HCl* → Cl* + H* bond scission on Si-terminated TaSi2 (10-12) pre-covered with 9.2 Cl nm⁻², lateral cell area: 1.53 nm² by harmonic transition-state theory on RPBE//rev-vdW-DF2 (remark: the layer has a lower arrangement that the search missed; the surface itself rearranges; the layer rearranges into a higher form than its reference, and a lower one may exist; may include a further rebuilding of the surface; the layer is metastable) => log10 of the reaction probability per collision from the gas (300 °C, if the layer doesn't block it) -20.1
Rh(hfac)(CO)2* → Rh(CF3C(O)CC(CF3)O)(CO)2* + H* on Rh(111) + 11.4 Al/nm², 1.57 nm² cell, hfac: hexafluoroacetylacetonate by harmonic transition-state theory on rev-vdW-DF2 (remark: this method missed its lab check on clean surfaces' barriers; the layer has a lower arrangement that the search missed; the surface itself rearranges; the layer rearranges into a higher form than its reference, and a lower one may exist; the search may have missed a lower arrangement of the layer; may be too fast, as any rise to the separated fragments isn't counted) => log10 of the reaction probability per collision from the gas (300 °C) 0.0
reaction Ru(acac)2(CO)2* → Ru(acac)(CO)2* + acac* on Al-terminated RuAl(100) precovered with 14.9 Al per nm², 1.61 nm² cell, acac: acetylacetonate by harmonic transition-state theory on optB88-vdW//rev-vdW-DF2 (remark: the same calculation in rev-vdW-DF2 missed its lab check on clean surfaces' barriers; the layer is metastable; DFT didn't follow the whole path; may be too fast, as any rise to the separated fragments isn't counted) => log10 of the reaction probability per collision from the gas (300 °C) 0.0
reaction MoH2Cp2* → MoH2(cyclo[CCHCHCHCH])(Cp)* + H* on Si-terminated tetragonal MoSi2(112) precovered with 4.8 I per nm², lateral cell area: 1.65 nm² by harmonic transition-state theory on rev-vdW-DF2 (remark: this method missed its lab check on clean surfaces' barriers; the surface itself rearranges; the layer rearranges into a higher form than its reference, and a lower one may exist; any barrier to entering the layer is left out; may be too fast, as any rise to the separated fragments isn't counted) => log10 of the reaction probability per collision from the gas (300 °C, if the layer doesn't block it) -5.3
HCOOH* → COOH* + H* on Ru(0001) at a precoverage of 1.3 COD per nm², 1.59 nm² cell, cod: 1,5-cyclooctadiene by harmonic transition-state theory on rev-vdW-DF2 (remark: this method missed its lab check on clean surfaces' barriers; any barrier to entering the layer is left out) => log10 of the reaction probability per collision from the gas (300 °C, if the layer doesn't block it) -0.1
AlCl3(ad) → AlCl2(ad) + Cl(ad) on Al/Ni-terminated NiAl(110) precovered with CH2CHCH2 at 3.2 × 10¹⁴ cm⁻², lateral cell area: 0.94 nm² by harmonic transition-state theory on r2SCAN+rVV10//rev-vdW-DF2 (remark: the same calculation in rev-vdW-DF2 missed its lab check on clean surfaces' barriers; the surface itself rearranges; any barrier to entering the layer is left out; may be too fast, as any rise to the separated fragments isn't counted) => log10 of the reaction probability per collision from the gas (300 °C, if the layer doesn't block it) 0.0
the reaction HCOOH* → HCOO* + H* on Ir(111) precovered with 7.8 CO per nm², 1.03 nm² cell by harmonic transition-state theory on RPBE//rev-vdW-DF2 (remark: the layer rearranges into a higher form than its reference, and a lower one may exist; any barrier to entering the layer is left out) => log10 of the reaction probability per collision from the gas (300 °C, if the layer doesn't block it) -13.8
the reaction CH3OH* → CH3O* + H* on Mo(110) precovered with 5.3 Cl per nm², 1.12 nm² cell by harmonic transition-state theory on r2SCAN+rVV10//rev-vdW-DF2 (remark: the same calculation in rev-vdW-DF2 missed its lab check on clean surfaces' barriers; the layer rearranges into a higher form than its reference, and a lower one may exist; any barrier to entering the layer is left out) => log10 of the reaction probability per collision from the gas (300 °C, if the layer doesn't block it) -0.4
the reaction HCl* → Cl* + H* on Si-terminated PtSi(011) (axes b < a < c) precovered with 10.1 F per nm², 1.58 nm² cell by harmonic transition-state theory on r2SCAN+rVV10//rev-vdW-DF2 (remark: the same calculation in rev-vdW-DF2 missed its lab check on clean surfaces' barriers; the layer has a lower arrangement that the search missed; the barrier may be far too high, as the path may not begin at the reactant's lowest pose; the surface itself rearranges; counts from the reactant's rearranged layer; the top may be too high, as its layer is in a higher form than the reactant's; may include a further rebuilding of the surface; the saddle is mainly another motion than the bond's breaking) => log10 of the reaction probability per collision from the gas (300 °C, if the layer doesn't block it) -5.6
reaction Cu(dmap)2* → Cu(dmap)* + dmap* on Al-terminated θ-CuAl2(001) precovered with 16.4 H per nm², 1.83 nm² cell, dmap: 1-dimethylamino-2-propoxide by harmonic transition-state theory on rev-vdW-DF2 (remark: this method missed its lab check on clean surfaces' barriers; the surface itself rearranges; the layer rearranges into a higher form than its reference, and a lower one may exist; may include a further rebuilding of the surface; may be too fast, as any rise to the separated fragments isn't counted) => log10 of the reaction probability per collision from the gas (300 °C, if the layer doesn't block it) 0.0
I loss from AlI3* to give AlI2* and I* on the Al-terminated (110) facet of Al3Ta already carrying 7.2 Br adatoms per nm², lateral cell area: 1.4 nm² by harmonic transition-state theory on RPBE//rev-vdW-DF2 (remark: the layer has a lower arrangement that the search missed; the surface itself rearranges; counts from the reactant's rearranged layer; may include a further rebuilding of the surface; any barrier to entering the layer is left out; may be too fast, as any rise to the separated fragments isn't counted) => log10 of the reaction probability per collision from the gas (300 °C, if the layer doesn't block it) -13.0
HCl* → Cl* + H* bond scission on Si-terminated NbSi2 (10-12) pre-covered with 9.1 Cl nm⁻², lateral cell area: 1.53 nm² by harmonic transition-state theory on r2SCAN+rVV10//rev-vdW-DF2 (remark: the same calculation in rev-vdW-DF2 missed its lab check on clean surfaces' barriers; the layer has a lower arrangement that the search missed; the surface itself rearranges; counts from the reactant's rearranged layer; the search may have missed a lower arrangement of the layer; may include a further rebuilding of the surface) => log10 of the reaction probability per collision from the gas (300 °C, if the layer doesn't block it) -9.0
reaction Co(tmeda)Cl2* → CoCl2* + tmeda* on Si-terminated CoSi2(111) precovered with 2.7 N(CH3)2 per nm², 1.49 nm² cell, tmeda: tetramethylethylenediamine by harmonic transition-state theory on rev-vdW-DF2 (remark: this method missed its lab check on clean surfaces' barriers; DFT didn't follow the whole path; may be too fast, as any rise to the separated fragments isn't counted; further bonds break past the saddle) => log10 of the reaction probability per collision from the gas (300 °C, if the layer doesn't block it) 0.0
the reaction WF6* → WF5* + F* on Si-terminated tetragonal WSi2(112) precovered with 6.4 Cl per nm², 1.24 nm² cell by harmonic transition-state theory on rev-vdW-DF2 (remark: this method missed its lab check on clean surfaces' barriers; the layer has a lower arrangement that the search missed; the surface itself rearranges; may include a further rebuilding of the surface; may be too fast, as any rise to the separated fragments isn't counted) => log10 of the reaction probability per collision from the gas (300 °C, if the layer doesn't block it) -6.3
the reaction AlI3* → AlI2* + I* on Al/Co-terminated CoAl(110) precovered with 6.6 CO per nm², 0.91 nm² cell by harmonic transition-state theory on RPBE//rev-vdW-DF2 (remark: the saddle has no imaginary mode on a rigid slab; the layer rearranges into a higher form than its reference, and a lower one may exist; may be too fast, as any rise to the separated fragments isn't counted) => log10 of the reaction probability per collision from the gas (300 °C, if the layer doesn't block it) -18.6
the reaction SiH3Cl* → SiH2Cl* + H* on Si/Ti-terminated Ti5Si3(0001) by harmonic transition-state theory on RPBE//rev-vdW-DF2 (remark: the saddle has no imaginary mode on a rigid slab; the program warned about an electronic state; the barrier may be too low, as DFT didn't follow the whole path; it probably has a faster way to split) => log10 of the reaction probability per collision from the gas (300 °C) 0.0
Al(CH3)2F(a) → Al(CH3)F(a) + CH3(a) on the platinum (111) surface by harmonic transition-state theory on RPBE//rev-vdW-DF2 (remark: further bonds break past the saddle) => log10 of the reaction probability per collision from the gas (300 °C) 0.0